DFT results

According to LDA, a Sb atom occupying a W lattice site ($\mathrm{Sb_{W}}$) in MoWS$_2$Se$_2$ (P$\bar{6}$m2, no. 187) (1 in 4) (remark: doubtful) has a net spin moment of the cell of 0.010 μB and a largest spin moment on one atom of 0.002 μB.